DFT results

crystal & space group & case & theory & remark & result \\
\hline
aqueous [Mn(HSO4)(H2O)5]⁺ & - & octahedral, sextet, ligand bound by 1 sulfuryl O, protonated at sulfuryl O; ligand, in any protonation state: sulfate & B3LYP-D4/C-PCM with no outer waters & - & bond length from Mn to the sulfuryl O of the ligand 2.198 Å; shortest manganese–water bond length 2.193 Å; d$_{max}$(Mn–OH2) 2.294 Å \\
(2×1)-reconstructed Ge(100) surface with each dimer atom capped by a single H & - & etch step (*Ge)2(*GeH)GeBr + HBr(g) → (*Ge)2GeBr2 + *GeH2 (HBr breaking the Ge-Ge dimer bond), A$_{cell}$ = 1.28 nm² & transition-state theory on r²SCAN+rVV10 & this method missed its lab check on barriers & log10 of the elementary-step rate per free surface site in s⁻¹ from the gas at p = 1 Torr and T = 25 °C -14.0; log10 of the elementary-step rate per free surface site in s⁻¹ from the gas at p = 1 Torr and T = 250 °C -6.7; log10 of the elementary-step rate per free surface site in s⁻¹ from the gas at p = 1 Torr and T = 600 °C -2.6; log₁₀[k(25 °C)/s⁻¹] for reaction from the adsorbed complex -8.0; log₁₀[k(250 °C)/s⁻¹] for reaction from the adsorbed complex 0.8 \\
amorphous HfO2 on amorphous InGaZn4O7 & - & Zn atom (bonded to 3 O at 1.95 to 2.10 Å and 2 F at 2.07 to 2.17 Å; bonded to the added F; 1.1 Å into the amorphous InGaZn4O7 from the interface) at an O vacancy with added 2 F (charge 0; 1.3 Å into the amorphous InGaZn4O7 from the interface) in a stack & HSE06 & one small model of the interface & ground-state Zn partial charge from intrinsic atomic orbitals 1.53 e \\
4H-SiC & P63mc & B on C's site next to a vacancy of Si, on the hexagonal site of Si and the quasi-cubic site of C, net spin 1 μB at charge +2 and 0 μB at charge +1, in a metastable form at charge +1 & DD-r²SCAN & it has rearranged away from the named sites; a lower state was found; one charge is never the lowest (negative U); the same atoms are lower as another defect & charge-state transition level (2+/+) referenced to the VBM 1.51 eV; charge-state transition level (2+/+) under the CBM 2.00 eV \\
α-cristobalite SiO2(101) with 4.9 single silanols per nm² & - & reaction O-Co(C5H5)* + NH3 → O-Co(NH2)* + CpH (co-reactant's ligand exchange; following O-H* + CoCp2 → O-Co(C5H5)* + CpH; the grafted Co is bonded to one O and one OH of the surface), 1.63 nm² cell & ωB97M-V//r²SCAN+rVV10 & not checked against measurements; its electronic state is in doubt; the reference surface isn't in its lowest form & reactant adsorption energy (negative if bound) -1.27 eV; E(separated products) − E(separated reactants) 0.95 eV; energy of reaction from isolated reactants to isolated products, at the best site identified 0.49 eV; E$_{rxn}$ with the gaseous product still adsorbed, relative to the separated reactants 0.47 eV \\
bare Ir(111) & - & Co atom (bonded to 4 C, and to Ir of the surface) of intact adsorbed dicobalt hexacarbonyl tert-butylacetylene, coverage 0.63 per nm² & RPBE ΔSCF on r²SCAN+rVV10 geometries & its lab check passed, but had no case like this; partly dissociated, with a bond stretched by over 18%; its calibration, in a metal, may not carry over; at best metastable, as a reacted form is lower; less sure for a transition metal in a compound & Co 2p3/2 binding energy (referenced to the Fermi level, calibrated to one measured line) 778.76 eV \\
HfSiO4 & I41/amd & F on O's site next to Ti on Hf's site, charge 0, spin 1/2, about Cs symmetry, nucleus: O with 1 Si at 1.63 Å, 1 Ti at 2.11 Å and 1 Hf at 2.25 Å, 2.11 Å from the atom with the most spin, mean of 2 alike & DD-PBE0 on HSE06 geometries & the sign means little, as η is near 1 & C$_Q$(¹⁷O) -3.14 MHz \\
Si-rich a-SiN:H with 13 at.% H (Si$_{52}$N$_{56}$H$_{16}$ model) & - & reaction Si-H + NH3 → Si-NH2 + H2 of one molecule with one Si-H bond, at one 1.48 Å bond picked as typical, with the attacked Si bonded to H at 1.48, N at 1.75, N at 1.77 and Si at 2.41 Å, and the leaving H to 1 Si, in the product & r²SCAN+rVV10 & the glass is a bond-switching model; other bonds change too & d(Si–N) between the attacked atom and the N from the molecule 1.77 Å \\
cubic Y2O3 & Ia-3 & Sn on Y's site, on the Y site with 6 O neighbours at a mean 2.28 Å, net spin 1 μB at charge -2 and 0 μB at charge -3 & DD-r²SCAN & one charge is never the lowest (negative U); such barriers missed their lab check, and real ones can be far lower & classical electron-capture energy barrier from the crossing of the configuration-coordinate curves, initial charge -2 0.01 eV; ΔE$_b$ for e⁻ capture (Marcus), initial charge state -2 0.01 eV \\
a single Ti adatom at a B step (with a triangular microfacet) of Cu(111) & - & - & transition-state theory on r²SCAN+rVV10 & this method missed its lab check on barriers & jump rate per path parallel to the step at its foot, 25 °C 2.1e+08 s⁻¹; jump rate per path parallel to the step at its foot, 100 °C 1.4e+09 s⁻¹; jump rate per path parallel to the step at its foot, 250 °C 1.3e+10 s⁻¹; jump rate per path parallel to the step at its foot, 400 °C 4.2e+10 s⁻¹ \\
Os (osmium) & P6$_3$/mmc & migration of the C interstitial, in the (001) plane, where transport is slowest & r²SCAN + harmonic transition-state theory & this method missed its lab check on diffusivities & log10 diffusivity (m²/s, T = 100 °C) -28.4; log10 diffusivity (m²/s, T = 400 °C) -18.4; log10 diffusivity (m²/s, T = 800 °C) -13.8; activation energy for diffusion from the Arrhenius slope at 400 °C 1.65 eV; log10 of the diffusion pre-exponential factor D$_0$ (m²/s) at 400 °C -6.1 \\
beta-ZrF$_4$ ($\bar{1}$11) & - & ligand transfer F* + Hhfac → hfac* + HF, which hands hfac to a top Zr atom (originally bonded to 6 F), 1.80 nm² slab cell & r²SCAN+rVV10 & - & oxygen-zirconium distance in the transition-state geometry, for the bond that forms 2.09 Å; hydrogen-fluorine distance in the transition-state geometry, for the bond that forms 0.99 Å; interatomic H-O distance in the activated complex (bond cleaved by the reaction) 1.43 Å; interatomic F-Zr distance in the activated complex (bond cleaved by the reaction) 2.27 Å; lower bound for the TS imaginary mode (magnitude) 83 cm-1 \\
the reaction Co(iPr-dad)2* → Co(CH3CH(CH3)NCHCNCH(CH3)CH3)(iPr-dad)* + H* on Co/Si-terminated CoSi2(110) & - & iPr-dad: 1,4-diisopropyl-1,4-diazabutadiene & rev-vdW-DF2 & this method missed its lab check & activation energy from the adsorbed reactant 0.66 eV; E$_{TS}$ relative to the gas-phase reactant -0.99 eV \\
post-reaction complex of the ligand exchange PtHCl(CO)$_2$ + AlH$_3$ → PtH$_2$(CO)$_2$ + AlH$_2$Cl in the gas phase & - & spin multiplicity 1 & PW6B95-D3(BJ)//ωB97X-D3(BJ) & not checked against measurements & enthalpy at 298 K with respect to the infinitely separated reactants -181.7 kJ/mol \\
protolytic elimination of CH$_4$ from SiH(CH$_3$)$_2$(OH) + H$_2$O to form SiH(CH$_3$)(OH)$_2$ in the gas phase & - & - & r²SCAN-D4//ωB97X-D3(BJ) & - & Δ$_r$H(298 K) -115.7 kJ/mol \\
H interstitial close to the Si(111)/SiO$_2$ interface & - & on the a-SiO$_2$ side, 0.8 Å from interface 2, bonds: 1 O at charge +1, 1 Si at charge -1 & TASK & one site in one model; the same calculation in HSE06 missed its lab check & E(+1/-1) − E$_V$, with E$_V$ of Si 0.31 eV \\